Crystal	Symmetry	System	Theory	Remark	Surface energy [J/m2]
ZrCr6Ge6	P6/mmm	(10-11) surface, 3.8 Å film	DFT-LDA	doubtful: it includes the strain energy of another functional's geometry	1.77
FeIrCo4	Pmmm	(110) surface, 4.1 Å film	HSEsol	not the ground state; doubtful: it includes the strain energy of another functional's geometry	2.38